First-principles data

[DFT-HSE06] B-Nb2O5 in C2/c, Ti interstitial (Ti_{i}) (remark: a lower state may be missing; less sure for a partly filled d or f shell; the host's gap is unsure; this method missed its lab check): transition level below conduction band (+3/+2) = 0.32 eV
[DD-PBE0] chlorine incorporated in place of oxygen in an amorphous Ga-Zn-O network (Ga-to-Zn ratio of 2 to 1), at an O site originally bonded to Ga at 1.94 Å, Zn at 1.97 Å, Zn at 1.98 Å, Ga at 2.13 Å (remark: a learned potential made the glass; not checked against measurements; one site in one model): transition level below conduction band (+1/-1) = 0.31 eV
[HISS] N_O in amorphous In-Ga-Zn-O (In:Ga:Zn = 5:1:6), at an O site originally bonded to Ga at 1.82 Å, Zn at 1.85 Å, In at 2.06 Å (remark: a learned potential made the glass; not checked against measurements, and a related check on crystals missed; a single hole may be bound too weakly; one site in one model): transition level below conduction band (+1/0) = 1.09 eV, transition level above valence band (+1/0) = 1.77 eV
[HISS] chlorine incorporated in place of oxygen in an amorphous In-Ga-O network (In-to-Ga ratio of 3 to 1), mean over sites (remark: a learned potential made the glass; not checked against measurements; some sites trap no further electrons; some of its traps are shallow in r2SCAN, and may ionise in a larger cell): transition level below conduction band (+1/-1) = -0.63 eV
[HSE06 (relaxed in HSE06)] an interstitial O2 molecule in amorphous In-Ga-Zn oxide (In:Ga:Zn = 2:1:3), at a site beside a void where it rests at charge 0 as a triplet O2 molecule, with O bonded to Zn at 2.36 Å, Zn at 2.43 Å, and O bonded to Zn at 2.20 Å (remark: a learned potential made the glass; not checked against measurements, and a related check on crystals missed; one site in one model; includes a lasting rearrangement of the glass): transition level below conduction band (-1/-2) = 1.10 eV
[DFT-HSE06] interstitial H in amorphous Sn-Zn oxide (Sn:Zn = 1:2), 154-atom sample no. 5 (remark: a learned potential made the glass; not checked against measurements; the RPA puts such levels lower in energy): transition level below conduction band (+1/-1, between each charge's most stable site, counting only the hydride at -1) = -0.75 eV, transition level below conduction band (+1/-1, between each charge's most stable site) = -0.09 eV
[HSE06 (relaxed in HSE06)] self-trapped holes (a peroxide at charge +2) in amorphous In-Ga oxide (In:Ga = 1:5), mean over sites at the top of the valence band (remark: a learned potential made the glass; not checked against measurements, and a related check on crystals missed): transition level below conduction band (+2/0) = 2.14 eV, transition level below conduction band (+2/+1) = 1.91 eV, transition level below conduction band (+1/0) = 2.36 eV, transition level above valence band (+2/0) = 1.01 eV, transition level above valence band (+2/+1) = 1.23 eV, transition level above valence band (+1/0) = 0.78 eV
[DFT-r2SCAN] chlorine incorporated in place of oxygen in an amorphous Ga-Zn-O network (Ga-to-Zn ratio of 1 to 1), at an O site originally bonded to Ga at 1.83 Å, Ga at 1.88 Å, Zn at 1.99 Å (remark: a learned potential made the glass; not checked against measurements; one site in one model; one of its charges may have a lower form; includes a lasting rearrangement of the glass): transition level below conduction band (+1/-1) = -0.39 eV
[HISS] an O vacancy in amorphous In-Ga-Zn oxide (In:Ga:Zn = 3:1:1), 168-atom sample no. 7 (remark: a learned potential made the glass; not checked against measurements): transition level below conduction band (+2/0, between each charge's most stable site) = -0.23 eV
[DFT-HSE06] F on O's site in amorphous In-Ga-Zn oxide (In:Ga:Zn = 1:3:6), at an O site originally bonded to Zn at 1.92 Å, Zn at 1.97 Å, Ga at 2.03 Å, In at 2.23 Å (remark: a learned potential made the glass; not checked against measurements; one site in one model; one of its charges may have a lower form; the ion has left its site, so it's more like an interstitial near a neutral vacancy; a lower form of another sort isn't counted): transition level below conduction band (+1/-1) = -0.40 eV
[DD-RSH-CAM] monoclinic As2Se3 in P2_1/c, P interstitial (P_{i}) (remark: a lower state may be missing; this method missed its lab check): transition level below conduction band (-1/-3) = 0.30 eV
[DFT-HSE06] interstitial O in amorphous InGaZnO4, at a site where it rests at charge 0 as a peroxide ion, with O bonded to Ga at 1.86 Å, and O bonded to Zn at 2.01 Å, In at 2.15 Å (remark: a learned potential made the glass; not checked against measurements, and a related check on crystals missed; a single hole may be bound too weakly; one site in one model; includes a lasting rearrangement of the glass; a lower form of another sort isn't counted): transition level below conduction band (-1/-2) = 1.74 eV, transition level above valence band (-1/-2) = 0.83 eV
[HSE06 (relaxed in HSE06)] V_O defect in amorphous In-Zn oxide, In/Zn = 5/1, mean over sites (remark: a learned potential made the glass; not checked against measurements; the RPA puts such levels lower in energy; some of its traps are shallow in r2SCAN, and may ionise in a larger cell; leaves out sites that trap nothing; at some sites another trap is over 1 eV lower): transition level below conduction band (+2/0) = -0.61 eV
[HSE06 (relaxed in HSE06)] F on O's site in amorphous In2O3, at an O site originally bonded to In at 2.12 Å, In at 2.12 Å, In at 2.18 Å, In at 2.25 Å (remark: a learned potential made the glass; not checked against measurements; one site in one model; one of its charges may have a lower form; the ion has left its site, so it's more like an interstitial near a neutral vacancy): transition level below conduction band (+1/-1) = -1.53 eV
[DFT-r2SCAN] an O vacancy in amorphous In-W-Zn oxide (In:W:Zn = 3:1:2), mean over sites (remark: a learned potential made the glass; not checked against measurements; the RPA puts such levels lower in energy; single trapped electrons weren't searched, and may be lower in hybrids; some of its traps are shallow in r2SCAN, and may ionise in a larger cell; at some sites another trap is over 1 eV lower): transition level below conduction band (+2/0) = 0.01 eV, transition level below conduction band (+2/0, after any downhill hop at each charge) = -0.05 eV
[DFT-r2SCAN] interstitial H in amorphous In-Sn-Zn oxide (In:Sn:Zn = 1:1:1), 150-atom sample no. 1 (remark: a learned potential made the glass; not checked against measurements; the RPA puts such levels lower in energy; the trap may ionise in a larger cell): transition level below conduction band (+1/-1, between each charge's most stable site) = -1.21 eV